First-principles data

| Compound | Space group | Method | Formation energy [eV/atom] |
|---|---|---|---|
| V2PdAu | P4/mmm | r2SCAN+SOC | -0.12 |
| ScBi₃Sb₂Te₉ | No. 156 | vdW-DF2 | -0.34 |
| Ga₃Al₂P₄Sb | No. 8 | PET-OMat-S (machine-learned potential) | -0.40 |
| C₂H₁₂Tl₂N₂ | No. 14 | r2SCAN+D4+SOC | 0.10 |